Computed values

r2SCAN+rVV10 run on amorphous SiO2 with 4.1 F per nm², ligand transfer F* + SiCl4 → Cl* + SiFCl3, which hands Cl to a top Si atom (originally bonded to 3 O and 1 F), 1.45 nm² cell (remark: one patch of a glass that a learned potential made) finished: Bader charge of the reacting F at the TS = -0.89 e, Bader charge of the reacting Cl at the TS = -0.73 e
r2SCAN+rVV10 run on fluorinated α-Al2O3(0001) with 10.2×10¹⁴ F/cm², ligand transfer F* + AlCl(CH3)2 → CH3* + AlFCl(CH3), which hands CH3 to a top Al atom (originally bonded to 2 O and 2 F), in-plane supercell area: 1.37 nm2 (remark: the starting site has a lower form) finished: Bader charge of the reacting F at the TS = -0.93 e, Bader charge of the reacting C at the TS = -0.78 e
r2SCAN+rVV10 run on amorphous-state HfF4, ligand transfer F* + HCl → Cl* + HF, which hands Cl to a top Hf atom (originally bonded to 6 F), in-plane supercell area: 1.39 nm2 (remark: one site of one small amorphous model) finished: Bader charge of the reacting F at the TS = -0.69 e, Bader charge of the reacting Hf at the TS = 2.87 e, Bader charge of the reacting H at the TS = 0.52 e, Bader charge of the reacting Cl at the TS = -0.48 e
r2SCAN+rVV10 run on W(110) with a terrace F coverage of 8.0 nm⁻², etch step *WF5 + *F → WF6(g) (the W is an adatom, and takes F from the terrace), in-plane supercell area: 1.13 nm2 finished: Bader charge of the reacting F at the TS = -0.69 e
r2SCAN+rVV10 run on Mo(110) with a terrace F coverage of 3.6 nm⁻², etch step *MoOF2 + *F → MoOF3(g) (the Mo is an adatom, and takes F from the terrace), in-plane supercell area: 1.12 nm2 finished: Bader charge of the reacting F at the TS = -0.73 e
r2SCAN+rVV10 run on Nb(110) with 0.8 F per nm² on its terrace, etch step *NbF + *F → NbF2(g) (the Nb is an adatom, and takes F from the terrace), 1.23 nm² cell finished: Bader charge of the reacting F at the TS = -0.81 e
r2SCAN+rVV10 run on (0001) LaF3, ligand transfer F* + Hhfac → hfac* + HF, which hands hfac to a top La atom (originally bonded to 9 F), in-plane supercell area: 1.33 nm2 (remark: the saddle may be that of another motion) finished: Bader charge of the reacting F at the TS = -0.75 e, Bader charge of the reacting H at the TS = 0.75 e
r2SCAN+rVV10 run on hydroxylated m-HfO2 (001) surface, bridging OH density 7.6 nm⁻², etch step *Hf + *OH + HF(g) + H2O(g) → *Hf-F + H2O(g) + H2O(g) (HF turning OH into H2O, with H2O as the proton's relay), in-plane supercell area: 1.06 nm2 finished: Bader charge of the reacting F at the TS = -0.78 e
r2SCAN+rVV10 run on β-ZrF4(100) with one added ZrF4 unit, ligand transfer F* + HCl → Cl* + HF, which hands Cl to the added Zr atom (originally bonded to 6 F), 1.54 nm² cell (remark: the saddle may be that of another motion) finished: Bader charge of the reacting F at the TS = -0.70 e, Bader charge of the reacting H at the TS = 0.52 e, Bader charge of the reacting Cl at the TS = -0.47 e
r2SCAN+rVV10 run on (01-12) InF3, ligand transfer F* + AlCl(CH3)2 → CH3* + AlFCl(CH3), which hands CH3 to a top In atom (originally bonded to 6 F), in-plane supercell area: 1.17 nm2 finished: Bader charge of the reacting F at the TS = -0.81 e, Bader charge of the reacting Al at the TS = 2.47 e, Bader charge of the reacting C at the TS = -0.62 e
r2SCAN+rVV10 run on AlF3/α-AlF3(01-12) with one AlF3 unit added, ligand transfer F* + SiHCl(CH3)2 → Cl* + SiHF(CH3)2, which hands Cl to the added Al atom (originally bonded to 5 F), in-plane supercell area: 1.92 nm2 finished: Bader charge of the reacting F at the TS = -0.89 e, Bader charge of the reacting Si at the TS = 2.90 e, Bader charge of the reacting Cl at the TS = -0.78 e
r2SCAN+rVV10 run on Au(111) with a terrace F coverage of 0.9 nm⁻², etch step *Au + *F → AuF(g) (the Au is an adatom, and takes F from the terrace), in-plane supercell area: 1.16 nm2 finished: Bader charge of the reacting F at the TS = -0.67 e
r2SCAN+rVV10 run on TiN(111), with a full layer of F in the places of the next N, reaction Mo(CO)6 → Mo(CO)5* + CO, 0.93 nm² cell (remark: the saddle may be that of another motion) finished: net Bader charge of the reacting F atom at the TS = -0.81 e, net Bader charge of the reacting Mo atom at the TS = 1.39 e, net Bader charge of the reacting C atom at the TS = 1.19 e
r2SCAN+rVV10 run on Cu(100) with a terrace F coverage of 8.9 nm⁻², etch step *CuF + *F → CuF2(g) (the Cu is an adatom, and takes F from the terrace), in-plane supercell area: 1.01 nm2 (remark: the saddle may be that of another motion) finished: Bader charge of the reacting F at the TS = -0.70 e
r2SCAN+rVV10 run on Re(0001) with a terrace F coverage of 8.6 nm⁻², etch step *ReF3 + *F → ReF4(g) (the Re is an adatom, and takes F from the terrace), in-plane supercell area: 1.05 nm2 finished: Bader charge of the reacting F at the TS = -0.67 e
r2SCAN+rVV10 run on Ru(0001) with a terrace F coverage of 1.0 nm⁻², etch step *RuO2 + *F → RuO2F(g) (the Ru is an adatom, and takes F from the terrace), in-plane supercell area: 1.01 nm2 (remark: a structure isn't fully relaxed) finished: Bader charge of the reacting F at the TS = -0.66 e